In-Ga-O in the amorphous phase (In:Ga at. ratio 1:5), Ga atom (bonded to 4 O; to 5 O without the defect; 2.31 Å from the defect) at an O vacancy with two H 4.2 and 7.2 Å away (charge +2; as one H on metal and a hydroxyl; the missing O was bonded to 3 Ga; the metals nearest to the vacant site are Ga at 1.9 Å, Ga at 2.2 Å, Ga at 2.3 Å, Ga at 3.0 Å and Ga at 3.0 Å)
functional: DFT-r2SCAN
remark: such values missed their lab check; a learned potential made the glass
quadrupole coupling C_Q of ⁷¹Ga: 30.4 MHz
field-gradient asymmetry η: 0.40

amorphous In-Ga-Zn-O (In:Ga:Zn = 1:2:1), Ga atom (bonded to 4 O; 3.58 Å from the defect) at an O vacancy (charge 0; the missing O was bonded to 1 In, 1 Ga and 1 Zn; nearest metals In at 1.3 Å, Ga at 1.7 Å, Zn at 3.2 Å, In at 3.4 Å and Zn at 3.5 Å)
functional: DFT-r2SCAN
remark: such values missed their lab check; a learned potential made the glass; includes a lasting rearrangement of the glass
quadrupole coupling C_Q of ⁷¹Ga: 22.7 MHz
field-gradient asymmetry η: 0.43

amorphous In-Ga-Zn-O (In:Ga:Zn = 3:2:1), Ga atom (bonded to 5 O at 1.92 to 1.95 Å), non-defective cell, melt-quench realization 3
functional: LAK on r2SCAN geometries
remark: such values missed their lab check; a learned potential made the glass
quadrupole coupling C_Q of ⁷¹Ga: 12.9 MHz

Ga-Zn-O in the amorphous phase (Ga:Zn at. ratio 2:1), Ga atom (bonded to 4 O; 3.39 Å from the defect) at an O vacancy (charge +2; the missing O was bonded to 2 Ga and 1 Zn; nearest metals Ga at 1.9 Å, Ga at 2.1 Å, Zn at 2.5 Å, Ga at 3.4 Å and Ga at 3.5 Å)
functional: LAK on r2SCAN geometries
remark: such values missed their lab check; a learned potential made the glass
quadrupole coupling C_Q of ⁷¹Ga: 25.3 MHz

amorphous In-Ga-Zn-O (In:Ga:Zn = 2:3:1), Ga atom (bonded to 4 O; 2.50 Å from the defect) at interstitial H (charge -1; as a hydroxyl; nearest metals Ga at 2.5 Å, In at 2.7 Å, In at 2.8 Å, In at 3.0 Å and Ga at 3.0 Å)
functional: DFT-r2SCAN
remark: such values missed their lab check; a learned potential made the glass; it may ionize in a larger cell; metals trap two of the electrons, and in HSE06 such forms are almost never as stable as charge +1
quadrupole coupling C_Q of ⁷¹Ga: -23.1 MHz
field-gradient asymmetry η: 0.44

amorphous In-Ga-Zn oxide (In:Ga:Zn = 1:3:6), Ga atom (bonded to 4 O; 3.77 Å from the defect) at an O vacancy holding two H (charge 0; as two H on metals; the missing O was bonded to 4 Zn; nearest metals Zn at 1.8 Å, Zn at 2.1 Å, Zn at 2.4 Å, Zn at 2.8 Å and Ga at 3.4 Å)
functional: DFT-r2SCAN
remark: such values missed their lab check; a learned potential made the glass
quadrupole coupling C_Q of ⁷¹Ga: 15.8 MHz
field-gradient asymmetry η: 0.75

amorphous Ga-Zn oxide (Ga:Zn = 5:1), Ga atom (bonded to 4 O; 2.53 Å from the defect) at interstitial H (charge -1; as H on metal; nearest metals Ga at 1.5 Å, Zn at 2.1 Å, Ga at 2.5 Å, Ga at 2.8 Å and Ga at 2.9 Å)
functional: LAK on r2SCAN geometries
remark: such values missed their lab check; a learned potential made the glass; usually not the lowest form at this charge
quadrupole coupling C_Q of ⁷¹Ga: 12.7 MHz

In-Ga-O in the amorphous phase (In:Ga at. ratio 2:1), Ga atom (bonded to 4 O; to 5 O without the defect; 2.43 Å from the defect) at interstitial H (charge -1; as a hydroxyl; nearest metals Ga at 2.4 Å, In at 2.5 Å, In at 2.6 Å, In at 2.6 Å and In at 2.9 Å)
functional: HSE06 on r2SCAN geometries
remark: such values missed their lab check; a learned potential made the glass; it may ionize in a larger cell; metals trap two of the electrons, and in HSE06 such forms are almost never as stable as charge +1
quadrupole coupling C_Q of ⁷¹Ga: -23.8 MHz

amorphous In-Ga-Zn oxide (In:Ga:Zn = 1:4:1), Ga atom (bonded to 4 O; to 5 O without the defect; 3.85 Å from the defect) at an O vacancy (charge +2; the missing O was bonded to 2 Ga and 2 Zn; nearest metals Ga at 2.0 Å, Zn at 2.4 Å, Ga at 2.8 Å, Zn at 2.9 Å and Zn at 3.3 Å)
functional: HSE06 on r2SCAN geometries
remark: such values missed their lab check; a learned potential made the glass
quadrupole coupling C_Q of ⁷¹Ga: 19.2 MHz

amorphous Ga2O3, Ga atom (bonded to 4 O at 1.82 to 1.90 Å) (the lower in coupling of 2 such), defect-free, quenched sample 8
functional: r2SCAN with semicore states
remark: such values missed their lab check; a learned potential made the glass; the sign means little, as η is near 1
quadrupole coupling C_Q of ⁷¹Ga: -17.6 MHz

Ga-Zn-O in the amorphous phase (Ga:Zn at. ratio 1:5), Ga atom (bonded to 4 O; 2.23 Å from the defect) at interstitial H (charge -1; as a hydroxyl; nearest metals Ga at 2.2 Å, Ga at 2.5 Å, Zn at 2.6 Å, Zn at 2.6 Å and Zn at 2.9 Å)
functional: LAK on r2SCAN geometries
remark: such values missed their lab check; a learned potential made the glass; it may ionize in a larger cell; metals trap two of the electrons, and in HSE06 such forms are almost never as stable as charge +1
quadrupole coupling C_Q of ⁷¹Ga: -12.7 MHz

amorphous In-Ga-Zn-O (In:Ga:Zn = 1:1:4), Ga atom (bonded to 4 O at 1.85 to 1.87 Å), non-defective cell, melt-quench realization 6
functional: LAK on r2SCAN geometries
remark: such values missed their lab check; a learned potential made the glass
quadrupole coupling C_Q of ⁷¹Ga: -9.7 MHz

Ga-Zn-O in the amorphous phase (Ga:Zn at. ratio 1:2), Ga atom (bonded to 4 O; 3.99 Å from the defect) at interstitial H (charge -1; as H on metal; nearest metals Zn at 1.6 Å, Zn at 1.7 Å, Ga at 2.7 Å, Zn at 3.0 Å and Ga at 3.5 Å)
functional: LAK on r2SCAN geometries
remark: such values missed their lab check; a learned potential made the glass; usually not the lowest form at this charge; includes a lasting rearrangement of the glass
quadrupole coupling C_Q of ⁷¹Ga: 18.0 MHz

amorphous In-Ga-Zn-O (In:Ga:Zn = 2:1:2), Ga atom (bonded to 4 O at 1.82 to 1.88 Å) (the higher in coupling of 2 such), non-defective cell, melt-quench realization 5
functional: LAK on r2SCAN geometries
remark: such values missed their lab check; a learned potential made the glass
quadrupole coupling C_Q of ⁷¹Ga: 19.0 MHz

amorphous Ga-Zn oxide (Ga:Zn = 1:1), Ga atom (bonded to 4 O; 3.42 Å from the defect) at an O vacancy holding two H (charge 0; as two H on metals; the missing O was bonded to 2 Ga and 1 Zn; nearest metals Ga at 1.8 Å, Ga at 2.1 Å, Zn at 2.1 Å, Ga at 3.5 Å and Zn at 3.7 Å)
functional: DFT-r2SCAN
remark: such values missed their lab check; a learned potential made the glass
quadrupole coupling C_Q of ⁷¹Ga: 15.2 MHz
field-gradient asymmetry η: 0.53

In-Ga-O in the amorphous phase (In:Ga at. ratio 1:1), Ga atom (bonded to 4 O; 2.87 Å from the defect) at an O vacancy (charge +2; the missing O was bonded to 3 Ga; nearest metals Ga at 2.2 Å, Ga at 2.2 Å, Ga at 2.8 Å, Ga at 2.9 Å and Ga at 3.5 Å)
functional: HSE06 on r2SCAN geometries
remark: such values missed their lab check; a learned potential made the glass
quadrupole coupling C_Q of ⁷¹Ga: 8.1 MHz

amorphous In-Ga oxide (In:Ga = 3:1), Ga atom (bonded to 5 O; 3.39 Å from the defect) at interstitial H (charge -1; as H on metal; nearest metals In at 1.9 Å, In at 2.0 Å, Ga at 2.7 Å, In at 3.2 Å and In at 3.2 Å)
functional: HSE06 on r2SCAN geometries
remark: such values missed their lab check; a learned potential made the glass; usually not the lowest form at this charge; includes a lasting rearrangement of the glass
quadrupole coupling C_Q of ⁷¹Ga: -17.5 MHz

amorphous In-Ga-Zn-O (In:Ga:Zn = 1:1:2), Ga atom (bonded to 4 O; 2.32 Å from the defect) at an O vacancy (charge +2; the missing O was bonded to 1 In, 1 Ga and 1 Zn; nearest metals In at 2.2 Å, Ga at 2.3 Å, Zn at 2.4 Å, Zn at 3.2 Å and Zn at 3.3 Å)
functional: HSE06 on r2SCAN geometries
remark: such values missed their lab check; a learned potential made the glass
quadrupole coupling C_Q of ⁷¹Ga: 39.6 MHz

amorphous In-Ga oxide (In:Ga = 1:2), Ga atom (bonded to 5 O; 3.50 Å from the defect) at interstitial H (charge -1; as H on metal; nearest metals Ga at 1.7 Å, In at 1.9 Å, In at 2.4 Å, Ga at 2.9 Å and Ga at 3.4 Å)
functional: HSE06 on r2SCAN geometries
remark: such values missed their lab check; a learned potential made the glass; usually not the lowest form at this charge
quadrupole coupling C_Q of ⁷¹Ga: 13.5 MHz

amorphous In-Ga-Zn-O (In:Ga:Zn = 4:1:1), Ga atom (bonded to 4 O; 2.38 Å from the defect) at interstitial H (charge -1; as a hydroxyl; nearest metals Ga at 2.4 Å, In at 2.7 Å, In at 2.7 Å, In at 2.9 Å and In at 3.1 Å)
functional: DFT-r2SCAN
remark: such values missed their lab check; a learned potential made the glass; metals trap two of the electrons, and in HSE06 such forms are almost never as stable as charge +1; includes a lasting rearrangement of the glass
quadrupole coupling C_Q of ⁷¹Ga: 14.6 MHz
field-gradient asymmetry η: 0.23

amorphous In-Ga-Zn-O (In:Ga:Zn = 2:1:1), Ga atom (with a share of the trapped electrons; neighbours O at 1.85, 1.85 and 2.00 Å; nearest metal Ga at 2.43 Å; 1.7 Å from the defect) at an O vacancy (charge 0; the missing O was bonded to 1 In and 2 Ga; nearest metals Ga at 1.1 Å, Ga at 1.7 Å, In at 2.6 Å, In at 3.0 Å and Zn at 3.3 Å)
functional: DFT-r2SCAN
remark: such values missed their lab check; a learned potential made the glass
quadrupole coupling C_Q of ⁷¹Ga: 25.6 MHz
field-gradient asymmetry η: 0.26

amorphous In-Ga-Zn-O (In:Ga:Zn = 1:3:2), Ga atom (bonded to 4 O at 1.83 to 1.91 Å), non-defective cell, melt-quench realization 6
functional: r2SCAN with semicore states
remark: such values missed their lab check; a learned potential made the glass
quadrupole coupling C_Q of ⁷¹Ga: 22.3 MHz